| crystal | symmetry | method | remark | mixing enthalpy with respect to I4/mmm VAl3 and I4/mmm VZn3 [meV per atom] |
|---|---|---|---|---|
| V2Al3Zn3 | C222 | PBEsol+SOC | doubtful: the cell and its end members may not have kept one structure | -2.370 |